amorphous InGaZnO_x (In/Ga/Zn molar ratio 3/1/1), O atom (bonded to 3 In and 1 Zn; 3.53 Å from the defect) at an O vacancy (charge 0; the missing O was bonded to 3 In and 1 Ga; nearest metals In at 2.1 Å, In at 2.1 Å, Ga at 2.2 Å, In at 2.4 Å and In at 2.6 Å)
functional: HSE06 on r2SCAN geometries
remark: such values missed their lab check; a learned potential made the glass; it may ionize in a larger cell
C_Q(¹⁷O): 2.65 MHz

H$_3$O⁺-assisted hydrolysis of Si(CH$_3$)$_2$(OH)–OSi(OH)$_3$ (a cluster mimicking low-k organosilica) at the Si–O bond in water, 3 additional explicit water molecules, 1 M etchant, associative mechanism
functional: ωB97M-V/SMD//B3LYP-D4
remark: this method missed its lab check; the change with temperature is unreliable; probably too high, as the hydronium must stay beside the bond
Gibbs energy of activation at 80 °C taken as the largest increase from the reactants or any preceding minimum: 106.5 kJ/mol
lg(k/s⁻¹) per bond from Eyring theory at 80 °C and c(etchant) = 1 mol/L: -2.9
Gibbs energy of activation at 160 °C taken as the largest increase from the reactants or any preceding minimum: 122.8 kJ/mol
lg(k/s⁻¹) per bond from Eyring theory at 160 °C and c(etchant) = 1 mol/L: -1.9

reaction NH* → H* + N* on Al/Ni-terminated NiAl(110) precovered with 10.7 O per nm², surface cell area 0.94 nm²
functional: harmonic transition-state theory on optB88-vdW//rev-vdW-DF2
remark: the same calculation in rev-vdW-DF2 missed its lab check on clean surfaces' barriers; the surface itself rearranges; the layer rearranges into a higher form than its reference, and a lower one may exist
log10 of the rate constant of the forward reaction in s⁻¹ at 200 °C: 1.4
log10 of the rate constant of the forward reaction in s⁻¹ at 300 °C: 3.6
log10 of the rate constant of the forward reaction in s⁻¹ at 400 °C: 5.0

1st intermediate of aq. Nb-O cleavage by HCl (NbO(OH)₂-ONbO(OH)₂, cluster model for Nb₂O₅), 3 further explicit waters, etchant at 1 mol/L, its parts already together, a path on which the metal first binds the new group; at this point: with the bond whole and a new group other than water on the metal
functional: B3LYP-D4/C-PCM
internuclear distance of the scissile Nb–O bond to the leaving group: 1.864 Å
new Nb–Cl bond length: 2.463 Å
new bond–leaving group bond angle: 96 °

GaSb (F$\bar{4}$3m), Si substituting for Sb at the (110) antiphase boundary, charge state -1
functional: r2SCAN (VASP)
remark: not checked against measurements
E$_{seg}$ at the site nearest the fault plane, negative for binding: -0.114 eV

bare molybdenum(110), reaction MoOF4 → MoF4* + O* at a full inhibitor layer of aniline (bound by aniline → C6H6N* + ½ H2; 2.6 per nm²), 1.54 nm² supercell
functional: r2SCAN+rVV10
remark: not checked against measurements; an unconfirmed saddle
energy of the transition state with respect to the separated reactants: -0.75 eV
inhibitor-induced shift in transition-state energy (inhibited minus uninhibited surface, each at its best site): 3.33 eV

gas-phase reaction Sn(tfac)2 → Sn(tfac) + tfac, tfac: trifluoroacetylacetonato
functional: PBE0-D3(BJ)
shortest Sn–O bond distance to the departing ligand in the reactant: 2.151 Å
largest Sn-O separation between the centre and the leaving ligand in the reactant: 2.285 Å
cumulative Wiberg-Mayer bond order of the leaving ligand to the remaining fragment: 0.80
QTAIM charge of the leaving ligand in the reactant: -0.74 e
vertical bond dissociation energy, electronic energy only: 425 kJ/mol

methylated a-SiO$_2$ (SiOCH model) with 2.8 Si-CH$_3$ and 1.4 OH per nm², reaction tBuCOOH → C5H10O2(CH3)* (in which the surface's Si-C bond parts, with what it took from the surface in brackets; tBuCOOH = pivalic acid), at a gas pressure of 10 Pa, in a 1.45 nm² simulation cell
functional: transition-state theory on r2SCAN+rVV10
remark: this method missed its lab check on sticking probabilities; one patch of a glass that a learned potential made; the slab may have a lower form; with estimated vibrations
log₁₀ of the net reaction rate per surface site (s⁻¹) at 150 °C, side reactions ignored: -30.0
log₁₀ of the net reaction rate per surface site (s⁻¹) at 250 °C, side reactions ignored: -24.5
log₁₀ of the net reaction rate per surface site (s⁻¹) at 350 °C, side reactions ignored: -20.8
log₁₀ of the net reaction rate per surface site (s⁻¹) at 450 °C, side reactions ignored: -18.1